rhombohedral Hf2Cr3Al (R-3m, no. 166), neutral Al monovacancy, 24-atom simulation cell
functional: DFT (r2SCAN)
mean outward shift of the defect site's first shell of neighbours: -0.014 Å
largest shift of a host atom: 0.066 Å

Y2ScZn (P4mm), neutral Sc vacancy, 32-atom cell
functional: DFT (r2SCAN)
mean outward shift of the defect site's first shell of neighbours: -0.419 Å
largest shift of a host atom: 0.423 Å

orthorhombic ordered MoS1.5Te0.5 (Pmm2, no. 25), neutral Mo monovacancy (site 4 of 4), 24-atom simulation cell
functional: r2SCAN+rVV10
mean outward shift of the defect site's first shell of neighbours: 0.035 Å
largest shift of a host atom: 0.088 Å

Mg2Cd2SeTe3 (C2), neutral Mg vacancy (next to 1 Se and 3 Te), 32-atom cell
functional: DFT (r2SCAN)
mean outward shift of the defect site's first shell of neighbours: -0.145 Å
largest shift of a host atom: 0.270 Å

tetragonal Pd12Au3Sb (P4/mmm, no. 123), neutral antisite Sb on the Pd sublattice (site 1 of 5), 32-atom simulation cell
functional: DFT (r2SCAN)
mean outward shift of the defect site's first shell of neighbours: -0.002 Å
largest shift of a host atom: 0.026 Å

tetragonal Mg4Y5Ag (P4/mmm, no. 123), neutral Mg monovacancy (8-fold site), 40-atom simulation cell
functional: DFT (r2SCAN)
mean outward shift of the defect site's first shell of neighbours: -0.052 Å
largest shift of a host atom: 0.076 Å

monoclinic CoNi7Ge4 (Pm, no. 6), neutral Ni monovacancy (site 3 of 7), 24-atom simulation cell
functional: DFT (r2SCAN)
mean outward shift of the defect site's first shell of neighbours: -0.036 Å
largest shift of a host atom: 0.207 Å

hexagonal FrMnBr3 (P63/mmc, no. 194), neutral Fr monovacancy, 30-atom simulation cell
functional: DFT (r2SCAN)
remark: not the ground state
mean outward shift of the defect site's first shell of neighbours: 0.040 Å
largest shift of a host atom: 0.061 Å

AgCuFe2O4 (P-6m2), neutral Ag-on-Fe antisite, 32-atom cell
functional: DFT (r2SCAN)
mean outward shift of the defect site's first shell of neighbours: 0.126 Å
largest shift of a host atom: 0.140 Å

KBr3 (R-3m), neutral Br vacancy (4-fold site), 32-atom cell
functional: DFT (r2SCAN)
mean outward shift of the defect site's first shell of neighbours: -1.397 Å
largest shift of a host atom: 1.397 Å

hexagonal Zr4GaSnN2 (P-6m2, no. 187), neutral antisite Zr on the Ga sublattice, 32-atom simulation cell
functional: DFT (r2SCAN)
mean outward shift of the defect site's first shell of neighbours: 0.035 Å
largest shift of a host atom: 0.153 Å

monoclinic ScSb3Se6 (Cm, no. 8), neutral Sb monovacancy (site 1 of 3), 30-atom simulation cell
functional: r2SCAN+D3(BJ)
mean outward shift of the defect site's first shell of neighbours: 0.037 Å
largest shift of a host atom: 0.194 Å

tetragonal NbMo11Al4 (I-42m, no. 121), neutral Mo monovacancy (site 1 of 3), 32-atom simulation cell
functional: DFT (r2SCAN)
mean outward shift of the defect site's first shell of neighbours: -0.004 Å
largest shift of a host atom: 0.072 Å

monoclinic La2Zn5Sn (P21/m, no. 11), neutral antisite Zn on the Sn sublattice, 32-atom simulation cell
functional: DFT (r2SCAN)
mean outward shift of the defect site's first shell of neighbours: -0.144 Å
largest shift of a host atom: 0.190 Å

BaN3Cl (P21/m), neutral N vacancy (2-fold site), 30-atom cell
functional: hybrid DFT (HSE06)
mean outward shift of the defect site's first shell of neighbours: -0.591 Å
largest shift of a host atom: 0.742 Å

tetragonal AgCu5P (P4/mmm, no. 123), neutral antisite Ag on the Cu sublattice (12-fold site), 28-atom simulation cell
functional: DFT (r2SCAN)
mean outward shift of the defect site's first shell of neighbours: 0.040 Å
largest shift of a host atom: 0.052 Å

MnGa2O4 (I-4), neutral Mn vacancy, 35-atom cell
functional: DFT (r2SCAN)
mean outward shift of the defect site's first shell of neighbours: 0.483 Å
largest shift of a host atom: 1.023 Å

Fe4CoNi11 (C2/m), neutral Ni-on-Fe antisite (next to 1 Co and 11 Ni), 48-atom cell
functional: DFT (PBEsol)
mean outward shift of the defect site's first shell of neighbours: 0.001 Å
largest shift of a host atom: 0.012 Å

trigonal AuNiBi2 (P-3m1, no. 164), neutral Bi monovacancy, 36-atom simulation cell
functional: DFT (r2SCAN)
mean outward shift of the defect site's first shell of neighbours: 0.029 Å
largest shift of a host atom: 0.208 Å

orthorhombic Ti2VGe6 (C222, no. 21), neutral Ti monovacancy, 36-atom simulation cell
functional: DFT (r2SCAN)
mean outward shift of the defect site's first shell of neighbours: -0.033 Å
largest shift of a host atom: 0.113 Å

Sr5Sn3 (Fmmm), neutral Sr vacancy (5-fold site), 32-atom cell
functional: DFT (r2SCAN)
mean outward shift of the defect site's first shell of neighbours: 0.076 Å
largest shift of a host atom: 0.387 Å

rhombohedral Mg2Co3Ga (R-3m, no. 166), neutral antisite Ga on the Co sublattice, 24-atom simulation cell
functional: DFT (r2SCAN)
mean outward shift of the defect site's first shell of neighbours: 0.045 Å
largest shift of a host atom: 0.096 Å

trigonal Fr2LiAlF6 (P-3m1, no. 164), neutral F monovacancy, 30-atom simulation cell
functional: hybrid DFT (HSE06)
mean outward shift of the defect site's first shell of neighbours: 0.062 Å
largest shift of a host atom: 0.130 Å

monoclinic ordered Hg0.125Zn0.875Se (Pm, no. 6), neutral Se monovacancy (site 5 of 8), 32-atom simulation cell
functional: DFT (r2SCAN)
mean outward shift of the defect site's first shell of neighbours: -0.228 Å
largest shift of a host atom: 1.666 Å